Computed values

Task: estimate the LDA result for the (110) surface of tetragonal Co1 Fe2 Mn1 Ni2 (P4/mmm) (6.9 Å slab) (remark: doubtful).
Answer: density of states N(E) averaged over approximately EF ± 0.2 eV 1.179 states/eV per atom

Task: estimate the rVV10 result for a freestanding sheet of monoclinic Nb1 S5 Se5 W4 (Cm) (number of layers: 2) (remark: doubtful: the average over energy may be far from the value at the Fermi level itself, and can even change the other way).
Answer: density of states N(E) averaged over approximately EF ± 0.2 eV 0.312 states/eV per atom

Q: What does r2SCAN give for the (10-10) surface of AuZn5 (P-62m) (12.4 Å film)?
A: The density of states N(E) averaged over approximately EF ± 0.2 eV is 0.219 states/eV per atom.

Task: estimate the r2SCAN result for the (10-10) surface of Nb3V3Pt2 (R32) (8.1 Å film).
Answer: density of states N(E) averaged over approximately EF ± 0.2 eV 1.194 states/eV per atom

Q: What does PBEsol give for a (100) slab of La1 P2 Pd1 Rh1 (approximately 8 Å thick, indexed in the ordered unit cell, with Nd on the outermost La sites)?
A: The density of states N(E) averaged over approximately EF ± 0.2 eV is 0.959 states/eV per atom, the spin polarisation near the Fermi level is 37.53 % and the maximum atom-resolved spin moment is 3.276 μB.

Q: What does PBEsol give for the (010) surface of orthorhombic Nb3 Pd1 (Cmmm) (6.6 Å slab)?
A: The density of states N(E) averaged over approximately EF ± 0.2 eV is 1.024 states/eV per atom.

Task: estimate the mTASK result for orthorhombic Pt2 W1 (Immm).
Answer: density of states N(E) averaged over approximately EF ± 0.2 eV 0.505 states/eV per atom and avg. Fermi velocity vF 6.174 10⁵ m/s

Task: estimate the vdW-DF3-opt1 result for the (110) surface of Ta5W (P4/mmm) (9.2 Å film) (remark: doubtful).
Answer: density of states N(E) averaged over approximately EF ± 0.2 eV 1.027 states/eV per atom

Task: estimate the r2SCAN result for the (010) surface of monoclinic B1 Br3 Cl2 Sc4 (C2/m) (7.2 Å slab).
Answer: density of states N(E) averaged over approximately EF ± 0.2 eV 0.536 states/eV per atom

Q: What does MS-PBEl give for the (110) surface of tetragonal Al3 Nb1 Rh2 (P4/mmm) (10.4 Å slab)?
A: The density of states N(E) averaged over approximately EF ± 0.2 eV is 0.574 states/eV per atom.

Q: What does SCAN+rVV10 give for the (001) surface of orthorhombic Ge6 Ta2 W1 (C222) (13.4 Å slab)?
A: The density of states N(E) averaged over approximately EF ± 0.2 eV is 0.542 states/eV per atom.

Q: What does PBEsol give for the (001) surface of orthorhombic Al6 Co1 Ga2 (Immm) (12.5 Å slab)?
A: The density of states N(E) averaged over approximately EF ± 0.2 eV is 0.423 states/eV per atom.

Q: What does PBEsol give for the (101) surface of tetragonal Ag1 Cu9 (P4/mmm) (5.1 Å slab) (remark: doubtful: the k-mesh, or the interpolation on it, may be too coarse)?
A: The density of states N(E) averaged over approximately EF ± 0.2 eV is 0.318 states/eV per atom.

Q: What does r2SCAN+SOC give for the (10-10) surface of hexagonal Pd2 Sn1 Y1 (P63/mmc) (7.8 Å slab)?
A: The density of states N(E) averaged over approximately EF ± 0.2 eV is 0.690 states/eV per atom.

Task: estimate the PBEsol result for the (100) surface of Nb4VGa3 (I4/mcm) (10.1 Å film).
Answer: density of states N(E) averaged over approximately EF ± 0.2 eV 0.994 states/eV per atom

Q: What does HSE06 give for the (100) surface of Pd8Al2Sb (C2/m) (13.2 Å film)?
A: The density of states N(E) averaged over approximately EF ± 0.2 eV is 0.288 states/eV per atom.